r2SCAN+rVV10 run on bare Mo(110), surface Mo atom (bonded to 10 Mo, and to Si and Cl of the adsorbate; 0.1 Å above the adsorbate-free surface's top heavy atom; one of 3 alike) beside reacted SiHCl3 (split into SiH (on Mo) and 3 × Cl (on Mo)), coverage 0.89 per nm² (remark: other products may be lower) finished: shortest bond length Mo-Mo = 2.69 Å, longest bond length Mo-Mo = 3.33 Å, bond length Mo-Si (to the adsorbate) = 2.43 Å, bond length Mo-Cl (to the adsorbate) = 2.58 Å